Simulation summary

1. Pa3As4 in No. 220, silicon substituting for arsenic (SiAs), 1 in 16: r2SCAN meta-GGA a-axis length 8.557 angstrom, doped-site bond distance d_avg, averaged over the 9 nearest neighbours 3.027 angstrom, ΔV/V (per-atom volumes) -0.190 %
2. Al2CuZr in No. 12, titanium substituting for zirconium (TiZr) (16-fold site), 1 in 9: DFT (PBEsol) substitution energy 0.59 eV
3. TaCa3O6 in No. 148, neutral oxygen self-interstitial (O_{i}), 40-atom cell, from the pure elements: MACE-MPA-0 (machine-learned potential) formation energy E_f -1.30 eV
4. PtCoFe14 in No. 221: r2SCAN+rVV10 DOS near E_F (about ±0.4 eV) 0.589 states/eV per atom, spin polarisation near the Fermi level -53.90 %, largest local magnetic moment (spin contribution) 2.887 Bohr magnetons
5. PdK2F4 in No. 123, neutral missing palladium atom (VPd), 28-atom cell, from the pure elements: DFT (PBEsol) (remark: doubtful) formation energy E_f 3.53 eV
6. PdSc3O in No. 63: r2SCAN meta-GGA a-axis length 3.336 angstrom, b lattice parameter 11.58 angstrom, c lattice constant 8.559 angstrom
7. ZnCuPt2 (11-20) surface in No. 166, 6.9 Å film: optB88-vdW DOS near E_F (about ±0.2 eV) 0.659 states/eV per atom
8. LaBS3 (100) surface in No. 11, 10.0 Å film: r2SCAN meta-GGA electron affinity (EA) 3.91 eV